Relaxed structures from a DFT study of the reaction SiH2Cl2* → SiHCl2* + H* on Ru/Si-terminated CsCl-type RuSi(110) precovered with 6.2 CO per nm²

They can include metastable forms and reference structures, such as a clean host or a free molecule. Learned potentials proposed many of the starting structures, and made any amorphous part.

A slab (C6O6Ru32Si32), relaxed in rev-vdW-DF2 with the first 32 atoms held:
76
Lattice="10.1525 0 0 -3.3842 9.5719 0 0 0 22.5" pbc="T T F"
Ru 0.846 1.196 6
Si 3.384 1.196 6
Ru 5.922 1.196 6
Si 8.46 1.196 6
Si 0 3.59 6
Ru 2.538 3.59 6
Si 5.076 3.59 6
Ru 7.614 3.59 6
Ru -0.846 5.982 6
Si 1.692 5.982 6
Ru 4.23 5.982 6
Si 6.768 5.982 6
Si -1.692 8.375 6
Ru 0.846 8.375 6
Si 3.384 8.375 6
Ru 5.922 8.375 6
Si 0 0 8.072
Ru 2.538 0 8.072
Si 5.076 0 8.072
Ru 7.614 0 8.072
Ru -0.846 2.393 8.072
Si 1.692 2.393 8.072
Ru 4.23 2.393 8.072
Si 6.768 2.393 8.072
Si -1.692 4.786 8.072
Ru 0.846 4.786 8.072
Si 3.384 4.786 8.072
Ru 5.922 4.786 8.072
Ru -2.538 7.179 8.072
Si 0 7.179 8.072
Ru 2.538 7.179 8.072
Si 5.076 7.179 8.072
Ru 2.585 3.553 10.118
Ru 4.302 5.929 10.134
Ru -0.922 6.03 10.135
Si 1.694 5.983 10.133
Ru 0.796 8.407 10.118
Ru 0.839 1.198 10.175
Si 3.381 1.192 10.159
Ru 5.926 1.191 10.175
Si 8.461 1.197 10.163
Si 0.026 3.621 10.16
Si 5.08 3.58 10.167
Ru 7.643 3.57 10.167
Si 6.766 5.979 10.157
Si 3.359 8.346 10.158
Si -1.701 8.378 10.167
Ru 5.891 8.391 10.167
Ru 0.841 4.846 12.074
Ru 2.55 7.128 12.074
Si 6.806 2.393 12.198
Si 1.705 2.479 12.198
Si -1.649 4.799 12.198
Si 5.031 7.166 12.2
Si 1.677 9.489 12.197
Si 6.731 9.57 12.196
Ru 7.556 0.019 12.348
Ru -0.781 2.384 12.348
Ru 4.183 2.403 12.304
Ru 5.975 4.726 12.316
Si 3.337 4.787 12.312
Si 0.053 7.178 12.317
Ru 7.54 7.213 12.316
Ru -0.816 9.532 12.303
C 2.284 0.179 14.178
C 4.454 2.18 14.179
C -0.792 2.557 14.236
C 5.825 4.809 14.213
C -2.463 7.119 14.212
C 4.187 9.424 14.236
O 2.09 0.327 15.305
O 4.633 2.022 15.308
O -0.793 2.668 15.384
O 5.716 4.858 15.36
O -2.361 7.053 15.359
O 4.193 9.32 15.385
